DFT results

At the r²SCAN on r²SCAN+rVV10 geometries level, a surface Mo atom (bonded to 2 H, O and 10 Mo; 1.1 Å below the adsorbate-free surface's top heavy atom) beside the adsorbed product of the step H2 → H* + H* (H2 dissociates at a bond to H) on O-covered Mo(110) (0.50 ML, threefold sites, 2×1) (surface coverage 0.89 nm⁻²) (remark: the product may have lower forms) shows a Bader atomic charge q(Mo) in the electronic ground state of 0.64 e and a Bader charge on core-ionised Mo, counting the hole's positive charge of 0.17 e.